Task: estimate the DFT-PBEsol result for Mn₂GeSe₄ (Cmmm, #65) (remark: not the ground state).
Answer: heat of formation -0.27 eV atom⁻¹